DFT results

With r2SCAN+rVV10, we obtain for the reaction Zn-O + H2O → Zn-OH + H-O of one molecule with one Zn-O bond in Zn2SiO4 glass (at one 1.93 Å bond picked for a low transition state, with the attacked Zn bonded to 4 O, and the leaving O to 1 Si and 2 Zn at angles of 107° and 117° to the bond, at the transition state) (remark: a learned potential made the glass; other bonds change too; the attacked bond doesn't fully break) a r(Zn_attacked–O_leaving) of 1.97 angstrom, a distance between the attacked Zn and the O of the molecule of 2.49 angstrom, an O(molecule)–H(transferred) distance of 1.67 angstrom and an internuclear distance r from the migrating H to the leaving-group O of 0.99 angstrom.

Calculations on the reaction Zn-O + H2O → Zn-OH + H-O of one molecule with one Zn-O bond in InGaZnO4 glass (at one 1.89 Å bond picked as typical, with the attacked Zn bonded to 4 O, and the leaving O to 2 Ga and 1 Zn at angles of 114° and 128° to the bond, with the molecule beside it, before it reacts) with r2SCAN+rVV10 (remark: a learned potential made the glass; other bonds change too) yield a r(Zn_attacked–O_leaving) of 1.89 angstrom, a distance between the attacked Zn and the O of the molecule of 3.37 angstrom, an O(molecule)–H(transferred) distance of 1.01 angstrom and an internuclear distance r from the migrating H to the leaving-group O of 1.46 angstrom.